formula; space group; case; functional; remark; result
wurtzite GaN; P63mc; vacancy of N, net spin 1 μB at charge +2 and 0 μB at charge +1; DD-r²SCAN; one charge is never the lowest (negative U); "(+/2+) charge transition level above the VBM 0.68 eV; (+/2+) charge transition level below the CBM 3.01 eV"
the reaction HCHO* → CH2* + O* on Si-terminated NiSi2(111); -; -; r²SCAN+rVV10//rev-vdW-DF2; the same calculation in rev-vdW-DF2 missed its lab check; "activation energy from the adsorbed reactant 1.04 eV; E_a,app (from the gas-phase reactant) -0.57 eV"
a-SiO₂, 1.4 free OH per square nanometre; -; ligand transfer O* + NbF5 → O-NbF4* + F*, which hands F to a top Si atom (originally bonded to 4 O), lateral cell area of 1.45 nm²; rev-vdW-DF2//r²SCAN+rVV10; "not checked against measurements; one patch of a glass that a learned potential made; the site is in a strained three-membered ring; the surface is metastable, as it has a lower form"; "reactant adsorption energy before reaction (negative means binding) -0.85 eV; energy change from the separated reactants to the product -1.18 eV; reaction energy ΔE = E(product) − E(separated reactants), most favorable site found -1.98 eV"
the gas-phase reaction SeCl(hmds) → SeCl + hmds; -; hmds: bis(trimethylsilyl)amido; a collision-limit estimate on ωB97M(2)//PBE0-D3(BJ); not checked against measurements; "maximum possible log10 k∞ at 200 °C, k∞ in s⁻¹ -12.4; maximum possible log10 k∞ at 300 °C, k∞ in s⁻¹ -6.8; maximum possible log10 k∞ at 400 °C, k∞ in s⁻¹ -2.9"
dissociative (e,2e) reaction of gas-phase WF leading to F⁺ and atomic W; -; -; r²SCAN-D4//ωB97X-D3(BJ); "not checked against measurements; a ground state's spin is unsure"; thermochemical threshold E_th(0 K) 22.95 eV
amorphous WO₃ with an OH density of 4.1 nm⁻², as a model of native W oxide; -; reaction O-H* + MoO2Cl2 → O-MoO2Cl* + HCl, cell footprint 1.46 nm², gas pressure set to 10 Pa; transition-state theory on r²SCAN+rVV10; "this method missed its lab check on sticking probabilities; a lower path may exist; one patch of a glass that a learned potential made; other bonds change too"; "log10 of the net rate per site in s⁻¹ at 150 °C, for this reaction in the absence of competing ones 2.6; log10 of the net rate per site in s⁻¹ at 250 °C, for this reaction in the absence of competing ones 1.9; log10 of the net rate per site in s⁻¹ at 350 °C, for this reaction in the absence of competing ones 1.5; log10 of the net rate per site in s⁻¹ at 450 °C, for this reaction in the absence of competing ones 1.2"
thermal ALD of RhSi on silicon-terminated RhSi(011) (MnP structure type, b < a < c) with [RhCl(PF₃)₂]2 as the precursor followed by SiH₂I₂ as the co-reactant; -; doses: 10 Pa for 2 s then 100 Pa for 10 s, with 5 s purges; a mean-field microkinetic model on optB88-vdW//rev-vdW-DF2 (worse than guessing on published processes); "this model missed its lab check; growth from the precursor alone may be false; some by-products' volatility is assumed; saturation is unsure, as dense layers rebuild the surface; a dose's limit may be the assumed depth at some temperatures"; "lower limit of the ALD temperature window (scanned from 50 to 400 °C) 225 °C; ALD window upper limit (scan range 50–400 °C) 375 °C"
reactant complex of the gas-phase ligand exchange MoH2Cp2 + AlH3 → MoH3Cp + AlH2Cp; -; spin-zero state; ωB97M-V//ωB97X-D3(BJ); not checked against measurements; enthalpy at 298 K with respect to the infinitely separated reactants -92.0 kJ mol⁻¹